CaPr3Ga2 in P-3m1, trigonal by DFT-r2SCAN → volume 28 Å3/atom
RbBiSnSe3 in R3m by r2SCAN+rVV10 → formation energy with respect to competing phases 30 meV per atom